Calculated properties

Compound	Symmetry	System	Functional	Remark	Result
orthorhombic CrVO4(010) surface	Cmcm, No. 63	a half layer of Cr termination above 2 O	r²SCAN+U	-	moment within spheres of topmost atoms (Cr) 2.23 μB
Ru7IrO16(011) surface	Immm, No. 71	a half layer of RuO2 termination above O, Ru, O, RuO2, O, Ru, O and IrO2	r2SCAN	-	moment within spheres of topmost atoms (Ru) 0.19 μB
SrCeI4(010) surface	C2/c, No. 15	2 I termination above Sr	r2SCAN	-	moment within spheres of topmost atoms (Ce) 1.46 μB
NiGeO3(001) surface	Pmma, No. 51	O termination above Ge and 2 O	r²SCAN+U	-	moment within spheres of topmost atoms (Ni) 1.68 μB
Sr2Fe3O3Se2	Pbam	(010) surface, ending in Se over Sr	r2SCAN	-	moment within spheres of topmost atoms (Fe) 3.14 μB
DyCr2Si2	I4/mmm	(101) surface, ending in half a plane of Dy over Cr	r2SCAN	4f moments left out	moment within spheres of topmost atoms (Cr) 3.32 μB
rock-salt CrN	Fm-3m	(311) surface, ending in half a plane of N over Cr	r2SCAN	-	moment within spheres of topmost atoms (Cr) 1.97 μB
MnPS3(11-2) surface	C2/m, No. 12	S (out of PS) termination above S, Mn, P (out of PS) and S	r²SCAN+rVV10	-	moment within spheres of topmost atoms (Mn) 4.23 μB